amorphous indium-zinc oxide (5:1 In:Zn), O atom (of a hydroxyl; neighbours In at 2.24 Å (which has 6 O), In at 2.42 Å (5 O), In at 2.51 Å (5 O); H at 0.971 Å; 0.97 Å from the defect) at an O vacancy holding two H (charge +2; as one H on metal and a hydroxyl; the missing O was bonded to 3 In; nearest metals In at 2.0 Å, In at 2.3 Å, In at 2.7 Å, Zn at 2.8 Å and In at 3.5 Å) by HSE06 on r2SCAN geometries (remark: such values missed their lab check; a learned potential made the glass) -> ¹⁷O quadrupolar coupling constant C_Q -6.05 MHz, EFG asymmetry parameter η 0.60
h-BN (P63/mmc), N on B's site next to O on N's site, at the measured lattice, charge 0, Cs symmetry, atom: the defect's N, with 2 N as neighbours by r²SCAN -> largest eigenvalue of the on-site force-constant matrix (all other atoms held fixed) 33.1 eV/Å², middle eigenvalue of the on-site force-constant matrix with all other atoms held fixed 31.2 eV/Å², minimum principal value of the onsite force-constant tensor Φii (all other atoms clamped) 10.3 eV/Å²
amorphous 5:1:6 indium-gallium-zinc oxide, In atom (with a share of the trapped electrons; neighbours O at 2.10, 2.29 and 2.31 Å; nearest metal In at 3.26 Å; 1.68 Å from the defect) at an O vacancy with one H 3.2 Å away (charge -1; as H on metal; the missing O was bonded to 1 In, 1 Ga and 1 Zn; the metals nearest to the vacant site are In at 1.7 Å, In at 2.0 Å, In at 2.3 Å, Zn at 2.3 Å and Zn at 3.7 Å) by r2SCAN ΔSCF (remark: not checked against measurements; a learned potential made the glass; the structure isn't a minimum in HSE06; metals trap two of the electrons, and in HSE06 such forms are almost never as stable as charge +1; without the cell's charged background, about 0.2 eV higher per unit of positive charge) -> In 3d binding energy relative to the average for indium in the defect-free film -0.31 eV
gallium(III) nitride, B_Ga–Fe_Ga pair, charge 0, spin 5/2, about C1 symmetry, nucleus: Ga with 4 N at 1.95 to 1.96 Å, 3.24 Å from the atom with the most spin by PBEsol on HSE06 geometries -> nuclear quadrupole coupling constant (NQCC) of gallium-69 -2.39 MHz, spin density integrated over the atom's Voronoi cell 0.013 electrons
chlorine-passivated (2×1) reconstruction of the germanium (001) surface, outside the reaction site, reaction SiH3CH3(g) → SiH3* + CH3* (dissociative adsorption) at the two atoms of one dimer (bare Ge and bare Ge), lateral cell area of 2.56 nm² by HSE06-D3(BJ)//r2SCAN+rVV10 with a ωB97M-V cluster correction (remark: not checked against measurements) -> adsorption energy before reaction (negative if bound) -0.99 eV, energy change on going from the separated reactants to the product -1.87 eV
orthorhombic (Pca2_1) ZrO2(001) ferroelectric capacitor with Ti-terminated TiN(111) electrodes at zero bias, 8 cation planes thick, rock-salt TiN strained to fit the film, abrupt single-domain model, polarization counted from cubic fluorite, with 1/2 F added for each outermost cation at its top interface, polarized toward the top interface by r2SCAN+rVV10 (remark: the same calculation in HSE06 missed its lab check) -> electron injection barrier at the electrode from which the polarization points away 0.87 eV, electron Schottky barrier height with polarization pointing toward the interface 0.83 eV, Φp (P pointing away from the interface) 3.57 eV, hole barrier Φh at the interface with positive bound polarization charge 3.60 eV
decomposition of AlI3* to AlI2* + I* over Al/Ir-terminated IrAl(110) in the presence of preadsorbed atomic fluorine (9.8 atoms/nm²), lateral cell area: 1.02 nm² by harmonic transition-state theory on r2SCAN+rVV10//rev-vdW-DF2 (remark: the same calculation in rev-vdW-DF2 missed its lab check on clean surfaces' barriers; the layer has a lower arrangement that the search missed; the barrier may be too high, as the path starts above the reactants' lowest state; the saddle has no imaginary mode on a rigid slab; the surface itself rearranges; the layer rearranges into a higher form than its reference, and a lower one may exist; the search may have missed a lower arrangement of the layer; may include a further rebuilding of the surface; may be too fast, as any rise to the separated fragments isn't counted) -> decadic logarithm of the reactive sticking coefficient at 300 °C in the absence of blocking by the layer 0.0
rutile stannic oxide (No. 136), Zn_Sn–Zn_Sn pair, charge -3, spin 1/2, about Cs symmetry, nucleus: Sn with 6 O at 2.01 to 2.10 Å, 3.69 Å from the atom with the most spin by HSE (remark: the isotropic part lacks core polarization) -> smallest-magnitude principal value of the ¹¹⁹Sn hyperfine tensor 9.04 MHz, intermediate-magnitude principal component of the tin-119 hyperfine interaction 10.2 MHz, largest-magnitude principal value of the ¹¹⁹Sn hyperfine tensor 10.6 MHz
fcc Cu Σ5(210)[001] STGB (Ru on a host site at the boundary), 1 Ru atom per 0.14 nm² of GB, loaded normal to the GB at 0 K, lateral dimensions fixed, 30-site bicrystal, minimum width 3.6 Å, GB spacing 12 Å, strain relative to the clean bicrystal length, tension positive by r²SCAN -> σn at ε = 0% -1.6 GPa, σn at ε = 3% 4.5 GPa, σn at ε = 6% 9.4 GPa, σn at ε = 9% 13.2 GPa, σn at ε = 12% 16.0 GPa, σn at ε = 15% 18.2 GPa
reaction Ir(CH2CHCHCH2)(Cp)* → Ir(CH2CHCHCH)(Cp)* + H* on Ir(100) by optB88-vdW//rev-vdW-DF2 (remark: this method puts whole depositions too far uphill) -> ΔEr (each adsorbed species calculated separately) -3.71 eV
hydroxylated hexagonal La2O3(0001) surface at a coverage of 10.0 OH nm⁻², C atom (in C9H24HfN3; bonded to 3 H and N; one of 3 alike) of the adsorbed product of the step O-H* + Hf(NEtMe)4 → O-Hf(NEtMe)3* + HNEtMe, adsorbed at an areal density of 0.83/nm² by r2SCAN ΔSCF on r2SCAN+rVV10 geometries (remark: its lab check passed, but had no case like this; one of several forms of this termination; the surface is metastable, as it has a lower form; the product may have lower forms; a little less sure, as it converged slowly) -> binding energy Eb of the carbon 1s level with respect to the vacuum level of the surface without adsorbates (calibrated to one measured line) 289.33 eV
amorphous In-Zn oxide (In:Zn = 2:1), O atom (of a hydroxyl; neighbours In at 2.08 Å (which has 5 O), In at 2.10 Å (5 O); H at 0.997 Å; 1.0 Å from the defect) at interstitial H (charge +1; as a hydroxyl; nearest metals Zn at 2.5 Å, In at 2.6 Å, In at 2.7 Å, In at 3.1 Å and Zn at 3.1 Å) by LAK with a full core hole on r2SCAN geometries (remark: such values missed their lab check; a learned potential made the glass; includes a lasting rearrangement of the glass) -> chemical shift of the O K absorption edge onset vs. the same atom with the defect absent 1.27 eV, centre-of-gravity shift of the O K-edge absorption spectrum with respect to the same atom in the defect-free cell 0.92 eV
Ti2CN (I41/amd), interstitial O, O takes a site of N and pushes that atom out, under 1 bar each of H2O and H2, if no compound forms by r2SCAN+rVV10 on rescaled r2SCAN geometries (remark: not checked against measurements; the lowest interstitial has a host atom off its site, which may take a high barrier to reach; in the undisturbed crystal it would dissolve less, bind to vacancies much more strongly and perhaps move faster) -> log10 of the oxygen solubility (atoms per host atom) at 100 °C -41.7, log10 of the oxygen solubility (atoms per host atom) at 400 °C -23.9, log10 of the oxygen solubility (atoms per host atom) at 800 °C -15.4
ordered Hf0.5Zr0.5O2 (No. 7), Sr_Hf–V_O pair, atomically ordered alloy, global-minimum geometry for each charge state q by DD-r2SCAN (remark: the supercell may bias an open shell's anisotropy; not checked against measurements) -> biaxial strain coefficient of the formation energy ((001) plane, tensile strain positive) in charge state -1, Fermi energy at the valence-band maximum -153 meV/%, dE_f/dε (uniaxial stress ∥ [100], tensile ε > 0, q = -1, EF = E_VBM) -35 meV/%
single Ti-for-W substitution in a freestanding 2H-WS2 monolayer strained in plane to εxx = εyy = −2% by HSE -> equilibrium charge state at midgap -1 e, maximum stable defect charge q_max 0.00 e, lower limit of the stable charge-state range -2 e
[LaF4(OH)(H2O)2]²⁻ dianion in the aqueous phase, monocapped trigonal prismatic, singlet by B3LYP-D4/C-PCM with 12 explicit outer waters -> mean La–F bond distance 2.422 Å, mean bond length ⟨La–OH⟩ 2.515 Å, average La–O distance to the coordinated water molecules 2.748 Å, number of H-bonds donated by the solute to the outer waters 5, number of hydrogen bonds donated to the solute by outer-shell water molecules 11
the gas-phase dissociative electron attachment e⁻ + Zr(OMe)3(OSiMe3) → Zr(OMe)2(OSiMe3)⁻ + OCH3 by B2GP-PLYP-D3(BJ)//ωB97X-D3(BJ) (remark: not checked against measurements) -> thermochemical reaction threshold ΔE(0 K) 4.56 eV
(101)-oriented alpha-cristobalite SiO2 with 4.9 Q3 Si-OH surface sites per nm², band of the symmetric C-H stretch of CH3 bonded to N (4 modes per cell) at the reacting site after the step O-Mo(NMe2)3* → O-MoH(NMe2)2* + MeN=CH2 (earlier: Mo(NMe2)4 binds at O-H and loses NMe2 as HNMe2), A_cell = 1.6 nm² by rev-vdW-DF2 (remark: the product may have lower forms) -> mean length of the bonds involved in the stretch 1.106 Å
elemental silicon, Au_Si–Cr_i pair, spin state with total moment 2 μB for defect charge +1 and 3 μB for defect charge 0 by r²SCAN (remark: may be a broken-symmetry spin state; such barriers missed their lab check, and real ones can be far lower) -> electron capture barrier from Marcus theory (initial charge state +1) 1.41 eV, Marcus-theory energy barrier to hole capture, initial charge 0 0.01 eV
the reaction Ru(hfac)2(CO)2* → Ru(hfac)(CO)2* + hfac* on Ru(0001) precovered with 0.6 hfac per nm², 1.59 nm² cell, hfac: hexafluoroacetylacetonate by rev-vdW-DF2 (remark: this method missed its lab check on clean surfaces' barriers; any barrier to entering the layer is left out; DFT didn't follow the whole path) -> ETS − E(gas-phase reactant) -2.28 eV
β-Si3N4 (P63/m), B on Si's site next to Hf on Si's site, in its lowest form at each charge by HSE (remark: not checked against measurements) -> lowest principal value of the defect elastic dipole, q = -1, Fermi energy at the valence-band maximum (expansion positive) 0.1 eV, P2 (principal elastic dipole components ordered P1 ≤ P2 ≤ P3, positive = expansive), q = -1, EF = E_VBM 11.2 eV, largest principal value of the elastic dipole tensor in charge state -1 with the Fermi level at the VBM (positive for lattice expansion) 11.9 eV
aqueous conversion of [Cu(C8H4O4)(H2O)5] (octahedral, doublet, ligand bound by 1 carboxyl O) to [Cu(C8H4O4)(H2O)2] (square planar, doublet, ligand bound by 2 carboxyl O), balanced by liquid water; ligand, in any protonation state: phthalate by ωB97M-V/SMD//B3LYP-D4 with no outer waters (remark: not checked against measurements) -> standard free energy change ΔG° at 25 °C -4.3 kJ/mol
fluorinated (0001)-oriented alpha-phase Al2O3, fluorine areal density 10.2×10¹⁴ cm⁻², reaction Al* + F* + H(Me2amd)(g) → Al(Me2amd)* + HF(g) (Me2amd = N,N'-dimethylacetamidinate) at a top Al atom (originally bonded to 3 F and 3 O), restructured surface, 1.37 nm² supercell by ωB97M-V//r2SCAN+rVV10 (remark: not checked against measurements; the surface has many rebuilt forms, and lower ones may exist) -> reaction energy for uptake of the ligand -1.61 eV
reaction Rh(acac)(cod)* → Rh(cyclo[CCH2CH2CHCHCH2CH2CH])(acac)* + H* on Rh(211) precovered with 7.9 NH per nm², 1.78 nm² cell, acac: acetylacetonate, cod: 1,5-cyclooctadiene by r2SCAN+rVV10//rev-vdW-DF2 (remark: the same calculation in rev-vdW-DF2 missed its lab check on clean surfaces' barriers; the surface itself rearranges; the layer rearranges into a higher form than its reference, and a lower one may exist; the slab's lower magnetic state isn't used) -> activation energy (Ea) relative to the adsorbed reactant state 1.09 eV
galena (lead sulphide), H_S center, each chemical potential set to the energy per atom of the pure element by HSE (remark: not checked against measurements) -> defect formation energy E^f for a mid-gap Fermi level 2.04 eV, thermodynamically stable charge state at EF = E_VBM + Eg/2 1 e, ΔEf(q = +1) with the Fermi energy at the VBM 1.64 eV
carbon at the coincidence interface of copper (111) with silicon-terminated 3C-SiC(111), solute coverage 1 atom per 0.72 nm², 13:9 coincidence cell, 13.9° rotation, SiC strained -1.4% and -1.4% by r²SCAN (remark: this method missed its lab check; an idealized interface, with no sites tried inside the SiC; the conductor would break within itself first) -> solute-induced change in the work of separation per solute atom in the Rice-Wang model, solute on the Cu side after fracture (negative = embrittling) 0.19 eV, W_sep(segregated) − W_sep(clean), solute on the Cu free surface 0.04 J/m2
TiBr4* → TiBr3* + Br* over Al-terminated Al3Ti(110) in the presence of 3.6 CH3CH(CH2)CH3 per nm², lateral cell area: 1.4 nm² by r2SCAN+rVV10//rev-vdW-DF2 (remark: the same calculation in rev-vdW-DF2 missed its lab check on clean surfaces' barriers; the layer rearranges into a higher form than its reference, and a lower one may exist) -> ETS − E(gas-phase reactant) 0.02 eV
regular Sn-Al bond with added 2 H near the interface of amorphous Al2O3 on SnO(001), distance from interface 1 into the SnO: 0.7 Å by HSE06+D3(BJ) (remark: one site in one model; the passivant doesn't stay bonded at the defect; the defect moves or rebonds away from this site; not checked against measurements) -> binding energy (positive if bound) relative to 2 separate atoms of interstitial H 5.3 Å into the SnO (Fermi level at the VBM of SnO) 2.41 eV, binding energy (positive if bound) relative to 2 separate atoms of interstitial H 5.3 Å into the SnO (Fermi level at mid-gap of SnO) 2.41 eV, binding energy (positive if bound) relative to 2 separate atoms of interstitial H 5.3 Å into the SnO (Fermi level at the CBM of SnO) 2.41 eV
ZnO(0001) (wurtzite, hydroxylated, 5.6 bridging OH/nm²), C atom (in C2H3O2; bonded to 3 H and C) of the adsorbed product of the step OH* + AcOH → OAc* + H2O, adsorbed at an areal density of 0.92/nm² by r2SCAN+rVV10 (remark: the slab has an unscreened polarization field; the product may have lower forms) -> bond distance R(C–H) 1.09 Å, C-C bond distance 1.51 Å, vertical distance above the highest heavy atom of the adsorbate-free surface 2.7 Å
2H-WS2 (P63/mmc) with Cl on 1.56% of the S sites (5.7×10²⁰ cm⁻³), bulk layered crystal, periodic array of neutral dopants, at the undoped r2SCAN+rVV10 lattice, site symmetry m, no spin-orbit coupling by LAK on r2SCAN+rVV10 geometries (remark: not checked against measurements; another form is close in energy, and other methods may prefer it) -> total magnetic moment per dopant 1 μB, μ(Cl) 0.08 μB, magnetic moment on the ligands of Cl 0.79 μB
4H-SiC (P63mc), Cl on C's site next to vanadium (V, which isn't a vacancy) on Si's site, on the quasi-cubic site of C and the quasi-cubic site of Si, net spin 1 μB at charge +3 and 2 μB at charge +2 by HISS (remark: such values missed their lab check) -> vertical emission energy for radiative electron capture at charge state +3 2.49 eV, vertical defect-to-conduction-band transition energy, initial charge +2 3.58 eV, vertical transition energy for radiative hole capture, initial charge state +2 0.10 eV, vertical photoionization energy for hole emission from charge state +3 1.19 eV
(101)-oriented TiO2/HfO2 superlattice in the rutile structure, cation planes per layer: 1/3, stress: zero, SG Pc by HSE06 on r2SCAN+rVV10 geometries (remark: not checked against measurements) -> computed electronic band gap 4.26 eV